Simulation summary

At the MACE-MPA-0 (machine-learned potential) level, IrSbTe (Pca2₁) shows a ΘD (elastic) of 304.2 K.
According to r2SCAN meta-GGA, Ge substituting for Al (Ge_Al) (next to 6 Al and 6 Ti) in HfGa2-type Al₂Ti (on 1 of 16 sublattice sites) has a ΔE_sub of 0.2 eV.